[PET-OMat-S (machine-learned potential)] rhombohedral Ta2W4Ti in R-3m, No. 166: elastic constant C44 = 69.11 GPa, Poisson's ratio (Voigt–Reuss–Hill average) = 0.371, isotropic aggregate VP = 4.399 km s⁻¹, transverse sound velocity vt of the polycrystalline aggregate = 1.993 km s⁻¹, Debye temperature from elastic constants = 261.8 K
[OFR2] hexagonal ScPdAg in P6_3/mmc, No. 194 (remark: doubtful: it includes the strain energy of another functional's geometry): ΔHf = -0.56 eV/atom
[r2SCAN+rVV10] rhombohedral Cd2Hg3S2Te3 in R3m, No. 160: mean atomic volume = 30.7 Å3/atom
[AM05] tetragonal AlNiCu in P4mm, No. 99: theoretical bandgap energy = 0.00 eV